DFT results

W (110) [Im3̄m]/ZrCoBi (110) [F4̄3m] was studied in r2SCAN+rVV10 with HSE06 band edges (remark: this method failed a lab check: a barrier's change between two metals on one substrate), where its electron barrier equals 0.13 eV and its hole barrier equals 1.17 eV.
the GaN–Pr₀.₇Ba₀.₃O₀.₈₂N₀.₃₅ interface was studied in r2SCAN with hybrid band edges (remark: a learned potential made the glass; this method failed a lab check: barrier for electrons; 4f levels left out), where its electron barrier equals 0.162 eV.
Within r2SCAN with HSE06 band edges, a ZrN contact on β-Ga₂O₃ (010) (remark: this method failed its lab check) is found to have an electron barrier of 0.05 eV and a hole barrier of 4.13 eV.
Within r2SCAN+rVV10 with HSE06 band edges, ZrRu (110) [Pm3̄m]/Si₃N₄ (101̄0) [P6₃/m] (remark: this method failed a lab check: a barrier's change between two metals on one substrate) is found to have an electron barrier of 3.46 eV and a hole barrier of 2.33 eV.
Within r2SCAN with HSE06 band edges, a CoPt contact on Ga₂AsSb (001) (remark: this method failed its lab check) is found to have an electron barrier of 0.22 eV and a hole barrier of 0.19 eV.
Within r2SCAN with HSE06 band edges, FeGe on Ge(111) is found to have an electron barrier of 0.55 eV and a hole barrier of 0.11 eV.
a LaPt₅ contact on CdTe (001) was studied in r2SCAN with HSE06 band edges (remark: this method failed its lab check), where its electron barrier equals 0.43 eV and its hole barrier equals 0.81 eV.
Within r2SCAN+rVV10 with HSE06 band edges, Nb₂Se₃ (101̄) [P2₁/m]/RuP₂ (010) [Pnnm] (remark: this method failed a lab check: a barrier's change between two metals on one substrate) is found to have an electron barrier of -0.04 eV and a hole barrier of 1.08 eV.
Within r2SCAN with HSE06 band edges, an YC₂ contact on 6H-SiC (0001̄) (remark: this method failed its lab check) is found to have an electron barrier of 1.47 eV and a hole barrier of 1.44 eV.
Within r2SCAN with HSE06 band edges, a TaAl₃ contact on c-BN (001) (remark: this method failed its lab check) is found to have an electron barrier of 3.17 eV and a hole barrier of 2.61 eV.
Ta₂AlC (0001) [P6₃/mmc]/NaLuS₂ (101̄4) [R3̄m] was studied in r2SCAN+rVV10 with HSE06 band edges (remark: this method failed a lab check: a barrier's change between two metals on one substrate), where its electron barrier equals 0.51 eV and its hole barrier equals 2.74 eV.
IrGa on Si(001) was studied in r2SCAN with HSE06 band edges (remark: this method failed its lab check), where its electron barrier equals 0.73 eV and its hole barrier equals 0.38 eV.
P-6m2 WC(10-10) on R-3m MgCN2(01-12) was studied in r2SCAN+rVV10 with HSE06 band edges (remark: this method failed a lab check: a barrier's change between two metals on one substrate), where its electron barrier equals 3.00 eV and its hole barrier equals 2.03 eV.
Within r2SCAN+rVV10 with HSE06 band edges, Sb (0001) [R3̄m]/KBrO₃ (112̄0) [R3m] (remark: this method failed a lab check: a barrier's change between two metals on one substrate) is found to have an electron barrier of 1.68 eV and a hole barrier of 3.10 eV.
RhTe (101̄0) [P6₃/mmc]/InGaN₂ (100) [Pmc2₁] [wurtzite (11-20)] was studied in r2SCAN+rVV10 with HSE06 band edges (remark: this method failed a lab check: a barrier's change between two metals on one substrate), where its electron barrier equals 0.63 eV and its hole barrier equals 0.96 eV.
Y₃Ge₅ (001) [Fdd2]/BAs (110) [F4̄3m] was studied in r2SCAN+rVV10 with HSE06 band edges (remark: this method failed a lab check: a barrier's change between two metals on one substrate), where its electron barrier equals 1.39 eV and its hole barrier equals 0.36 eV.